First-principles data

When a Li_Pd center (site 5 of 7) in Pd13Ag3 (Amm2) (1/26 substitution) is calculated with SevenNet-0 (machine-learned potential), the substitution energy is -1.2 eV.